Compound	Symmetry	Method	Remark	ΔE_f [eV atom⁻¹]	experiment
SnInBa₂As	P2₁/m	DFT (PBEsol)	-	-0.8	-
ZnAuY₄	P4/mmm	WC	doubtful: it includes the strain energy of another functional's geometry	-0.4	-
ZnAl2SnN4	P1	DFT (PBEsol)	-	-0.7	-
Cu₃Pt₂Co	Pmmm	SevenNet-l3i5 (machine-learned potential)	-	-0.1	-
SnGa₂MgN₄	Pmm2	SevenNet-l3i5 (machine-learned potential)	-	-0.4	-
Co3Cu2AgIn2	R3m	r2SCAN+rVV10	doubtful: it includes the strain energy of another functional's geometry	0.2	-
CrTi₂N	P6₃/mmc	optPBE-vdW	doubtful: it includes the strain energy of another functional's geometry	-0.8	-
RhFeCrGe	F-43m	r2SCAN meta-GGA	-	-0.1	-
barium hexafluorosilicate	R-3	RPA@r2SCAN	-	-3.7	BaSiF6 (R-3m): formation enthalpy = -2894 kJ/mol, or -3.749 eV/atom (298 K)
ordered PbSe₀.₅Te₀.₅	Imma	DFT (PBEsol)	-	-0.4	-
CdIn₆Eu₂	P-3m1	HSE06 hybrid DFT	-	-0.4	-
AgLaF₄	P4/mmm	RPA@r2SCAN	doubtful: it includes the strain energy of another functional's geometry	-3.2	-
AlB₇P₆As₂	P3m1	vdW-DF2	doubtful: it includes the strain energy of another functional's geometry	-0.2	-
PdSrS₂O	Cmcm	r2SCAN+D3(BJ)-ATM	-	-1.2	-
CdCu₂La₂	Immm	PET-OMat-S (machine-learned potential)	-	-0.2	-
Ga₅FeY₃	P-62m	SevenNet-l3i5 (machine-learned potential)	-	-0.6	-